crystal; space group; theory; elastic shear modulus [GPa]; E [GPa]; Poisson's ratio; crystal density [g/cm³]; bulk modulus (K) [GPa]; AU
monoclinic Sc3Pd4Zn2; C2/m, no. 12; r2SCAN; 36.2; 98.1; 0.36; 7.58; 114; 1.1
tetragonal Sr3Al; P4/mmm, no. 123; r2SCAN; 11.7; 28.9; 0.23; 2.79; 18.0; 0.44
rhombohedral MgTi4(PO4)6; R-3, no. 148; r2SCAN; 61.0; 155; 0.27; 2.99; 107; 0.35
rhombohedral SrCa2Pd2Pt7; R-3m, no. 166; r2SCAN; 64.1; 169; 0.32; 13; 153; 0.31
SrCa2Zn6; P6/mmm; r2SCAN; 19.6; 51.0; 0.30; 4.56; 40.5; 0.47
tetragonal Y2CuIn8; P4/mmm, no. 123; r2SCAN; 23.4; 62.3; 0.33; 7.40; 62.3; 0.23
hexagonal Mg4PdPtGe2; P-6m2, no. 187; r2SCAN; 50.6; 128; 0.27; 6.38; 88.5; 0.33
orthorhombic RbMnZrF7; Cmcm, no. 63; r2SCAN+U; 28.8; 75.5; 0.31; 3.99; 65.3; 1.3
tetragonal LaRuGe; P4/nmm, no. 129; r2SCAN; 36.7; 94.5; 0.29; 7.80; 67.6; 2.4
rhombohedral Co3NiSb12; R-3, no. 148; r2SCAN; 57.2; 141; 0.23; 7.50; 88.1; 0.16
tetragonal ScZrInGa; P4mm, no. 99; r2SCAN; 41.0; 107; 0.30; 6.56; 89.8; 1.3
orthorhombic Ca4Cu3Al; Pmm2, no. 25; r2SCAN; 16.5; 43.2; 0.31; 3.15; 37.2; 1.3
YWO4; C2; r2SCAN+U; 75.4; 196; 0.30; 7.63; 161; 0.19
CoCu3In6; P3m1; r2SCAN; 36.6; 96.7; 0.32; 8.40; 89.0; 0.86
hexagonal La3MgGaSe7; P63, no. 173; r2SCAN+rVV10; 25.9; 66.7; 0.29; 5.71; 51.8; 1.0
Pd8Sb2As; C2/m; r2SCAN; 27.3; 77.1; 0.41; 10.7; 145; 1.9